DFT results

[r2SCAN+rVV10] non-crystalline La2Si2O7, reaction Si-O + HBr → Si-Br + H-O of one molecule with one Si-O bond, single site picked for low TS energy, d(Si–O) = 1.61 Å, attacked Si coordination 4 O, leaving O coordination 1 Si + 2 La, angles to the bond at that O = 97°, 113° (remark: this method missed its lab check on reaction energies; a learned potential made the glass; other bonds change too; the search is unsure in glasses with a metal; the molecule splits at another bond first; the attacked bond doesn't fully break): E(product) − E(empty glass) − E(free molecule) = 0.21 eV
[optB88-vdW//rev-vdW-DF2] dissociation of adsorbed NH3 into adsorbed NH2 and H on PF3-precovered Rh(111) (3.0 PF3 per nm²), 1.01 nm² of surface per periodic cell (remark: not checked against measurements): ΔE of reaction with adsorbates at infinite separation = 0.28 eV
[optB88-vdW//rev-vdW-DF2] reaction HCHO* → CH2* + O* on Ru(0001) precovered with 0.6 p-cymene per nm², 1.59 nm² cell, cymene: p-cymene (remark: not checked against measurements): ΔE of reaction with adsorbates at infinite separation = -1.02 eV
[r2SCAN+rVV10] amorphous Si3N4 with 4.3 F and 4.3 NH per nm², etch step (*N)3SiF + CF4(g) → (*N)2SiF2 + *N(CF3) (CF4 breaking the Si-N back bond), at the Si that starts bonded to F at 1.58, N at 1.73, N at 1.77 and N at 1.80 Å, whose 1.73 Å bond breaks, 1.16 nm² cell (remark: not checked against measurements; its edge-sharing tetrahedra may be unusually reactive; one patch of a glass that a learned potential made; one site of one small amorphous model; the surface is metastable, as it has a lower form): ΔE_rxn from isolated reactants to product = 0.54 eV
[HSE06-D3(BJ)//r2SCAN+rVV10] a-Ta2O5 surface, OH coverage 4.7 nm⁻², reaction O-H* + O-Ti(OiPr)3* → (O)2Ti(OiPr)2* + iPrOH (later ligand exchange; following O-H* + Ti(OiPr)4 → O-Ti(OiPr)3* + iPrOH; the grafted Ti is bonded to two O and one OH of the surface), cell cross-section 1.27 nm² parallel to the surface (remark: not checked against measurements; one patch of a glass that a learned potential made; the initial surface has a lower form): energy of reaction to the separated products = 1.67 eV, E_rxn to the isolated products, best site sampled = 0.71 eV, surface reaction energy excluding product desorption = -0.09 eV
[rev-vdW-DF2] COH* → CO* + H* on Al/Ru-terminated RuAl(110) (remark: not checked against measurements): ΔE of reaction with adsorbates at infinite separation = -1.07 eV
[rev-vdW-DF2 on r2SCAN+rVV10 geometries] non-crystalline HfSiO4, reaction Hf-O + CH3OH → Hf-OCH3 + H-O of one molecule with one Hf-O bond, one typical site with d(Hf–O) = 2.19 Å, CN(attacked Hf) = 7 O, CN(leaving O) = 1 Si + 2 Hf, angles at O = 87° and 136° to this bond (remark: the same calculation in r2SCAN+rVV10 missed its lab check on reaction energies; a learned potential made the glass; other bonds change too; the search is unsure in glasses with a metal; the attacked bond doesn't fully break): E(product) − E(empty glass) − E(free molecule) = 0.35 eV
[HSE06-D3(BJ)//r2SCAN+rVV10] amorphous InGaZnO4 with 6.9 × 10¹⁴ OH groups/cm², reaction O-H* + GaCl3 → O-GaCl2* + HCl (first ligand exchange), calculated in a cell of 1.16 square nanometers (remark: not checked against measurements; one patch of a glass that a learned potential made): ΔE from infinitely separated reactants to infinitely separated products = -0.92 eV, energy of the separated products relative to the separated reactants for the best site identified = -1.01 eV, relative energy of the adsorbed product state before desorption (separated reactants = 0) = -1.31 eV, desorption energy of the gaseous byproduct = 0.38 eV
[RPBE//rev-vdW-DF2] reaction Al(C2H5)(dmap)* → Al(dmap)* + C2H5* on Al/Cu-terminated η2-CuAl(001) (axes b < c < a), dmap: 1-dimethylamino-2-propoxide (remark: this method puts whole depositions too far uphill): ΔE of reaction with adsorbates at infinite separation = -0.21 eV
[HSE06-D3(BJ)//r2SCAN+rVV10] clean rutile SnO2(110) surface, ligand transfer O* + NbCl5 → O-NbCl4* + Cl*, which hands Cl to a top Sn atom (originally bonded to 5 O), simulation cell with a 1.29 nm² cross-section parallel to the surface (remark: not checked against measurements; sensitive to the slab's thickness): reaction energy referenced to the separated reactants = -3.30 eV
[RPBE//rev-vdW-DF2] dissociation of SiH2I2* into SiHI2* and H* on the Si-terminated TaSi2(10-12) surface precovered with 11.8 Si atoms/nm², 1.53 nm² of surface per periodic cell (remark: not checked against measurements): ΔE of reaction with adsorbates at infinite separation = -1.29 eV
[optB88-vdW//rev-vdW-DF2] Hf(NH3)Br4* fragmentation step giving HfBr4* + NH3* on a HfN(100) slab with an Hf/N mixed termination (remark: this method puts whole depositions too far uphill): ΔE of reaction with adsorbates at infinite separation = 0.04 eV
[RPBE//r2SCAN+rVV10] Ge(111) capped by a monolayer of Br, one on each topmost Ge, etch step (*Ge)2GeBr2 + HCl(g) → (*Ge)GeBr2Cl + *GeH (HCl breaking the Ge-Ge back bond; once the site has reacted with 1 Br2), simulation cell with a 1.25 nm² cross-section parallel to the surface (remark: not checked against measurements; an adsorbed atom starts beneath the surface; includes the strain of a crowded layer; other bonds change too; the path was followed in a higher electronic state): reaction energy referenced to the separated reactants = -2.24 eV
[optB88-vdW//rev-vdW-DF2] CH2N* dissociating to CH2* + N* on Al/Cu-terminated θ-CuAl2(101) (remark: not checked against measurements; the surface itself rearranges): ΔE of reaction with adsorbates at infinite separation = -0.47 eV
[r2SCAN+rVV10//rev-vdW-DF2] reaction CO* → C* + O* on Al-terminated γ-TiAl(110) precovered with 17.5 Al per nm², 1.37 nm² of surface per periodic cell (remark: not checked against measurements; the slab's lower magnetic state isn't used): ΔE of reaction with adsorbates at infinite separation = -1.81 eV
[r2SCAN+rVV10//rev-vdW-DF2] the reaction Si2Cl6* → 2 SiCl3* on Si-terminated NbSi2(10-12) precovered with 3.9 Si per nm², 1.53 nm² cell (remark: not checked against measurements; the surface itself rearranges; the search may have missed a lower arrangement of the layer): ΔE of reaction with adsorbates at infinite separation = -1.65 eV
[RPBE//r2SCAN+rVV10] hydroxylated monoclinic HfO2(-111) with 2.3×10¹⁴ cm⁻² terminal and 2.3×10¹⁴ cm⁻² bridging OH groups, reaction O-H* + Cu(hfac)2 → O-Cu(hfac)* + Hhfac (first ligand exchange), cell cross-section 1.31 nm² parallel to the surface (remark: not checked against measurements): reaction energy after desorption of the gaseous product, relative to the separated reactants = 0.73 eV, ΔE_rxn from the separated reactants to the separated products, at the most favourable site found = 1.10 eV, energy change from separated reactants to products still adsorbed on the surface = 1.41 eV, desorption energy E_des (gaseous product) = -0.68 eV
[optB88-vdW//rev-vdW-DF2] PtF2* dissociation to PtF* + F* at the (111) surface of platinum (remark: this method puts whole depositions too far uphill): ΔE of reaction with adsorbates at infinite separation = 0.04 eV
[RPBE//r2SCAN+rVV10] (001)-oriented Si with an otherwise H-saturated 2×1 surface reconstruction, reaction I* + H* → HI(g) (recombinative desorption) at neighbouring atoms of two dimers in one row (Si-I and Ge-H), calculated in a cell of 2.36 square nanometers (remark: not checked against measurements): ΔE_rxn (to separated products) = 2.43 eV
[r2SCAN+rVV10//rev-vdW-DF2] the reaction SiHCl* → SiH* + Cl* on Si/Ti-terminated C54-TiSi2(131) (axes a < b < c) (remark: not checked against measurements): ΔE of reaction with adsorbates at infinite separation = -0.56 eV
[RPBE//rev-vdW-DF2] step Si2H6* + Cl* → SiH3SiH2* + HCl* on Mo(321) with a preadsorbed Cl coverage of 7.2 nm⁻², 1.11 nm² of surface per periodic cell (remark: not checked against measurements; the layer rearranges into a higher form than its reference, and a lower one may exist; an adsorbed state may be short-lived; it may split as it lands; an adsorbate has partly split): ΔE of reaction with adsorbates at infinite separation = 0.25 eV
[RPBE//rev-vdW-DF2] splitting of surface-bound H2O into surface-bound OH and H on the iridium (211) surface already carrying 1.6 ethylcyclopentadienyl ligands per square nanometer, 1.82 nm² of surface per periodic cell (remark: not checked against measurements): ΔE of reaction with adsorbates at infinite separation = -0.68 eV
[rev-vdW-DF2//r2SCAN+rVV10] otherwise H-covered Ge(110), reaction Cl* + H* → HCl(g) (recombinative desorption) at two top atoms that face each other across a trough (Ge-Cl and Sn-H), 1.36 nm² cell (remark: not checked against measurements): energy of reaction to the separated products = 1.61 eV
[r2SCAN+rVV10] clean GaSb(110) surface, etch step Br2(g) → 2 Br (each on 1 Ga) (Br2 breaking its Br-Br bond), computational cell spanning 1.58 nm² in the surface plane (remark: not checked against measurements): ΔE_rxn from isolated reactants to product = -2.88 eV